DFT results

NiIr2Ge2 (P4/mbm), P = 5 GPa by r2SCAN => average DOS within approximately ±0.2 eV of the Fermi level 0.499 states/eV per atom
A15 Cr3Ge, -4.5% (111) biaxial strain by LDA (remark: doubtful: the average over energy may be far from the value at the Fermi level itself, and can even change the other way) => average DOS within approximately ±0.2 eV of the Fermi level 0.732 states/eV per atom
NiPd3 (P4/nmm) by MS2 => average DOS within approximately ±0.2 eV of the Fermi level 1.021 states/eV per atom, spin polarization around the Fermi energy -43.45 %, largest on-site spin moment 0.866 μ_B
La2Li3AlSn4 (P-4m2) by PBEsol => average DOS within approximately ±0.2 eV of the Fermi level 0.139 states/eV per atom
Au3PS4 (P-43m) by vdW-DF-cx => average DOS within approximately ±0.2 eV of the Fermi level 0.145 states/eV per atom
TaNb4P5 (R-3m), P = 6 GPa by PBEsol => average DOS within approximately ±0.2 eV of the Fermi level 0.692 states/eV per atom
ScAs (P63/mmc) by WC => average DOS within approximately ±0.2 eV of the Fermi level 0.185 states/eV per atom, average electron speed at the Fermi level 4.794 10⁵ m/s
Pd3Cu7 (C2/m), uniaxially strained by -1.2% along [001] by PBEsol => average DOS within approximately ±0.2 eV of the Fermi level 0.332 states/eV per atom, strain energy 1.184 meV/atom, longitudinal stress in uniaxial tension (+) or compression (−) -2.507 GPa
hexagonal Ni3N, uniaxially strained by -0.5% along [1-100] by PBEsol => average DOS within approximately ±0.2 eV of the Fermi level 0.597 states/eV per atom, strain energy 0.149 meV/atom, longitudinal stress in uniaxial tension (+) or compression (−) -1.018 GPa
BC2V6 (R-3), +1% (0001) biaxial strain by r2SCAN => average DOS within approximately ±0.2 eV of the Fermi level 0.743 states/eV per atom, strain energy 3.522 meV/atom, mean in-plane stress σ∥ (positive = tensile) 5.088 GPa
Pd2Ge (P63/mmc), in the unit cell of Pd2Sn by PBEsol => average DOS within approximately ±0.2 eV of the Fermi level 0.636 states/eV per atom
Ru2Mn (P-3m1), in the unit cell of Fe2Mn by HISS => average DOS within approximately ±0.2 eV of the Fermi level 0.568 states/eV per atom, spin polarization around the Fermi energy -32.32 %, largest on-site spin moment 3.459 μ_B
Ti2MnNi2CoAl2 (P-4m2), in the unit cell of Ti2MnRh2CoAl2 by PBEsol => average DOS within approximately ±0.2 eV of the Fermi level 0.679 states/eV per atom
CrMoRu6 (P-6m2), +3% uniaxial strain along [11-20] by TM => average DOS within approximately ±0.2 eV of the Fermi level 1.099 states/eV per atom
Ta3Fe (Pm-3n) by PBEsol => average DOS within approximately ±0.2 eV of the Fermi level 0.729 states/eV per atom, Voigt–Reuss–Hill shear modulus 99.69 GPa, Young's modulus (Voigt–Reuss–Hill average) 261.6 GPa, C11 458.3 GPa, C12 118.7 GPa, C44 68.73 GPa
Sc2CuO4 (I4/mmm) by HSE06 => average DOS within approximately ±0.2 eV of the Fermi level 0.068 states/eV per atom